| compound | space group | functional | average net Bader charge per Cr atom [e] | average net Bader charge per Co atom [e] |
|---|---|---|---|---|
| CrCo2 | Cmcm, #63 | r2SCAN | 0.64 | -0.32 |